LDA+U predicts that H2MnO2 [C2/m] has a maximum local spin moment of 4.595 μB. In the lab, H2MnO2 (trigonal, P-3m1) shows an ordered moment of 4.9 μB (for Mn, 4.2 K).
PBE+D3(BJ) predicts that a Sb substitutional on Mo in ordered W₀.₅Mo₀.₅S₂ [P3̄m1] (1 in 8) has a maximum local spin moment of 0.195 μB.
PBE gives a neutral Ni-site vacancy in nickelous oxide (NiO) [R3̄m] (28-atom cell) a maximum local spin moment of 1.359 μB.
HSE06 gives a neutral Si-on-Ru antisite in FeSi-type RuSi [P213] (32-atom cell) a maximum local spin moment of 0.308 μB.